Cs2MoOCl5 (space group I4mm), (100) surface, 7.2 Å film | r2SCAN+D3(BJ) (remark: doubtful: it includes the strain energy of another functional's geometry) | surface energy: 0.16 J/m2
B2 VRu(110) surface (space group #221), 10.5 Å film | WC (remark: doubtful: it includes the strain energy of another functional's geometry) | surface energy: 2.55 J/m2
Ca2Pd3Si (space group #166), neutral Ca-on-Pd antisite defect, 24-atom cell | DFT (r2SCAN) | density of states within about 0.4 eV of the Fermi level: 0.388 states/eV per atom
B-type Lu2O3 | HISS | theoretical band gap: 6.50 eV; vs experiment: Lu2O3 (Ia-3): band gap = 5.5 eV
LaIr2GeP(100) surface (space group #129), 4.1 Å film | DFT (r2SCAN) | work function: 3.85 eV
TiSiO4(010) surface (space group #14), 8.8 Å film | optPBE-vdW | ionization energy: 7.95 eV
NbMo2Se4Te2, 2D form | r2SCAN+rVV10 (remark: doubtful: the cell's symmetry or starting geometry may have kept it from a lower structure) | work function: 5.27 eV
ordered Hg0.25Zn0.75S0.75Te0.25 (space group #160), neutral S monovacancy (site 1 of 3), 32-atom cell, from the pure elements | DFT (PBEsol) (remark: doubtful) | defect formation energy: 1.78 eV
Mg3TaPd4 (space group #123) | DFT (PBEsol) (remark: without LO-TO splitting) | top optical phonon: 299 cm-1
In8Al (space group #139) | PET-MAD-S 1.6 (machine-learned potential) | volume: 24.9 Å³/atom
Pb2SnS2Se (space group P-3m1), (10-10) surface, 10.9 Å film | hybrid DFT (HSE06) | theoretical smallest direct gap: 1.208 eV
La3Cu2Zn7 (space group C2/m), (100) surface, 13.2 Å film | HSE12s (remark: doubtful: it includes the strain energy of another functional's geometry) | surface energy: 0.88 J/m2
delafossite YCuO2 (space group R-3m), Lu substituting for Y, 1 in 7 | SCAN (remark: doubtful: it includes the strain energy of another functional's geometry) | substitution energy: 0.26 eV
NaSbS2, (001) thin film, about 11 Å thick, with Tl for the outermost Na | hybrid DFT (HSE06) | ionization energy: 4.39 eV
CdSe (space group Fm-3m), Hg substituting for Cd, 1 in 16 | hybrid DFT (HSE06) (remark: doubtful) | density of states within about 0.4 eV of the Fermi level: 0.043 states/eV per atom
CmCl3(10-10) surface (space group #176), 6.4 Å film | BEEF-vdW (remark: doubtful: it includes the strain energy of another functional's geometry) | surface energy: 0.13 J/m2